DFT results

When interstitial N in the subsurface of Si-terminated tetragonal WSi2(112) (the most weakly bound atom of an adsorbed layer of 4.8 N atoms/nm² (4 per cell), with the others left on the surface, most stable site up to 2.15 Å deep) is calculated with BEEF-vdW on rescaled rev-vdW-DF2 geometries (remark: the same calculation in rev-vdW-DF2 missed its lab check on pure metals), the energy relative to N on the surface is 1.79 eV.
When subsurface nitrogen occupying an interstitial position in Si-terminated TaSi2(10-12) (the most weakly bound atom of an adsorbed layer of 9.8 N atoms/nm² (10 per cell), with the others left on the surface, most stable site 2.15 to 4.3 Å deep) is calculated with r²SCAN+rVV10 on rescaled rev-vdW-DF2 geometries (remark: the same calculation in rev-vdW-DF2 missed its lab check on pure metals; the layer reconstructs the surface, and other reconstructions may be lower), the energy relative to N on the surface is 2.02 eV.
When subsurface interstitial N under the Si-terminated NiSi2(111) surface (the most weakly bound atom of an adsorbed layer of 5.9 N atoms/nm² (3 per cell), with the others left on the surface, most stable site 2.58 to 5.16 Å deep) is calculated with r²SCAN+rVV10 on rescaled rev-vdW-DF2 geometries (remark: the same calculation in rev-vdW-DF2 missed its lab check on pure metals; the layer reconstructs the surface, and other reconstructions may be lower; a whole plane shifted sideways, so it may depend on the slab's size), the energy relative to N on the surface is 1.67 eV.
When N in a subsurface interstitial site below the Si-terminated (10-11) face of MoSi2 in its hexagonal form (the most weakly bound atom of an adsorbed layer of 9.8 N atoms/nm² (7 per cell), with the others left on the surface, most stable site 2.15 to 4.3 Å deep) is calculated with rev-vdW-DF2 (remark: this method missed its lab check on pure metals; the layer reconstructs the surface, and other reconstructions may be lower; a whole plane shifted sideways, so it may depend on the slab's size), the energy relative to N on the surface is 2.27 eV.
When an interstitial N atom beneath the Ru(10-11) surface (the most weakly bound atom of an adsorbed layer of 10.6 N atoms/nm² (7 per cell), with the others left on the surface, most stable site 2.15 to 4.3 Å deep) is calculated with r²SCAN+rVV10 on rescaled rev-vdW-DF2 geometries (remark: the same calculation in rev-vdW-DF2 missed its lab check on pure metals; reference state: metastable, as a structure with two adatoms bonded lies lower), the energy relative to N on the surface is 0.92 eV.
When subsurface nitrogen occupying an interstitial position in Al-terminated Al3Ti(110) (the most weakly bound atom of an adsorbed layer of 5.7 N atoms/nm² (4 per cell), with the others left on the surface, most stable site up to 2.15 Å deep) is calculated with BEEF-vdW on rescaled rev-vdW-DF2 geometries (remark: the same calculation in rev-vdW-DF2 missed its lab check on pure metals), the energy relative to N on the surface is 0.15 eV.
When subsurface nitrogen occupying an interstitial position in Sc-terminated ScSi(010) (axes c < a < b, 1.7 N atoms/nm², most stable site up to 2.15 Å deep) is calculated with rev-vdW-DF2 (remark: this method missed its lab check on pure metals; reference state: run without spin, though it may be magnetic), the energy relative to N on the surface is 0.38 eV.